Computed values

Within binary-encounter-Bethe (BEB) theory on G0W0 levels//ωB97X-D3(BJ), gaseous PCl3 (name: phosphorus trichloride) (remark: not checked against measurements) is found to have a total cross section for ionization by electron impact at 100 eV of 12.7 Å², a total cross section for ionization by electron impact at 200 eV of 9.71 Å², a total cross section for ionization by electron impact at 500 eV of 5.50 Å² and a total cross section for ionization by electron impact at 1000 eV of 3.28 Å².
gaseous GaCl2(OtBu) (name: (tert-butoxo)dichlorogallium) was studied in binary-encounter-Bethe (BEB) theory on G0W0 levels//ωB97X-D3(BJ) (remark: not checked against measurements), where its total cross section for ionization by electron impact at 100 eV equals 21.5 Å², its total cross section for ionization by electron impact at 200 eV equals 17.4 Å², its total cross section for ionization by electron impact at 500 eV equals 10.5 Å² and its total cross section for ionization by electron impact at 1000 eV equals 6.46 Å².
gaseous BeO (name: beryllium monoxide) was studied in binary-encounter-Bethe (BEB) theory on G0W0 levels//ωB97X-D3(BJ) (remark: not checked against measurements), where its total cross section for ionization by electron impact at 100 eV equals 4.39 Å², its total cross section for ionization by electron impact at 200 eV equals 3.51 Å², its total cross section for ionization by electron impact at 500 eV equals 2.09 Å² and its total cross section for ionization by electron impact at 1000 eV equals 1.27 Å².
gaseous BH3(NHMe2) (name: (dimethylamine)trihydridoboron) was studied in binary-encounter-Bethe (BEB) theory on G0W0 levels//ωB97X-D3(BJ) (remark: not checked against measurements), where its total cross section for ionization by electron impact at 100 eV equals 11.5 Å², its total cross section for ionization by electron impact at 200 eV equals 8.98 Å², its total cross section for ionization by electron impact at 500 eV equals 5.21 Å² and its total cross section for ionization by electron impact at 1000 eV equals 3.15 Å².
Within binary-encounter-Bethe (BEB) theory on G0W0 levels//ωB97X-D3(BJ), gaseous ClNO (name: nitrosyl chloride) (remark: not checked against measurements) is found to have a total cross section for ionization by electron impact at 100 eV of 6.44 Å², a total cross section for ionization by electron impact at 200 eV of 5.25 Å², a total cross section for ionization by electron impact at 500 eV of 3.15 Å² and a total cross section for ionization by electron impact at 1000 eV of 1.93 Å².
gaseous YCl2(OSiMe3) (name: dichloro(trimethylsiloxo)yttrium) was studied in binary-encounter-Bethe (BEB) theory on Hartree-Fock orbitals with an ωB97M-V threshold (remark: not checked against measurements), where its total cross section for ionization by electron impact at 100 eV equals 22.4 Å², its total cross section for ionization by electron impact at 200 eV equals 17.6 Å², its total cross section for ionization by electron impact at 500 eV equals 10.3 Å² and its total cross section for ionization by electron impact at 1000 eV equals 6.20 Å².
Within binary-encounter-Bethe (BEB) theory on G0W0 levels//ωB97X-D3(BJ), gaseous CF3NO (name: trifluoronitrosomethane) (remark: not checked against measurements) is found to have a total cross section for ionization by electron impact at 100 eV of 7.71 Å², a total cross section for ionization by electron impact at 200 eV of 7.12 Å², a total cross section for ionization by electron impact at 500 eV of 4.72 Å² and a total cross section for ionization by electron impact at 1000 eV of 3.01 Å².
Within binary-encounter-Bethe (BEB) theory on G0W0 levels//ωB97X-D3(BJ), gaseous IrO2Cl (name: chlorodioxoiridium) (remark: not checked against measurements) is found to have a total cross section for ionization by electron impact at 100 eV of 11.1 Å², a total cross section for ionization by electron impact at 200 eV of 9.24 Å², a total cross section for ionization by electron impact at 500 eV of 5.65 Å² and a total cross section for ionization by electron impact at 1000 eV of 3.49 Å².
Within binary-encounter-Bethe (BEB) theory on G0W0 levels//ωB97X-D3(BJ), gaseous ReF4 (name: rhenium tetrafluoride) (remark: not checked against measurements) is found to have a total cross section for ionization by electron impact at 100 eV of 9.33 Å², a total cross section for ionization by electron impact at 200 eV of 8.50 Å², a total cross section for ionization by electron impact at 500 eV of 5.60 Å² and a total cross section for ionization by electron impact at 1000 eV of 3.56 Å².
gaseous AlMe(OH)2 (name: dihydroxo(methyl)aluminium) was studied in binary-encounter-Bethe (BEB) theory on G0W0 levels//ωB97X-D3(BJ) (remark: not checked against measurements), where its total cross section for ionization by electron impact at 100 eV equals 9.74 Å², its total cross section for ionization by electron impact at 200 eV equals 7.92 Å², its total cross section for ionization by electron impact at 500 eV equals 4.74 Å² and its total cross section for ionization by electron impact at 1000 eV equals 2.89 Å².
gaseous BCl2(NSi2H6) (name: dichloro(disilylamino)borane) was studied in binary-encounter-Bethe (BEB) theory on G0W0 levels//ωB97X-D3(BJ) (remark: not checked against measurements), where its total cross section for ionization by electron impact at 100 eV equals 17.8 Å², its total cross section for ionization by electron impact at 200 eV equals 13.6 Å², its total cross section for ionization by electron impact at 500 eV equals 7.74 Å² and its total cross section for ionization by electron impact at 1000 eV equals 4.63 Å².
gaseous hfac (name: the neutral radical of the hexafluoroacetylacetonato ligand) was studied in binary-encounter-Bethe (BEB) theory on G0W0 levels//ωB97X-D3(BJ) (remark: not checked against measurements), where its total cross section for ionization by electron impact at 100 eV equals 17.3 Å², its total cross section for ionization by electron impact at 200 eV equals 15.7 Å², its total cross section for ionization by electron impact at 500 eV equals 10.3 Å² and its total cross section for ionization by electron impact at 1000 eV equals 6.55 Å².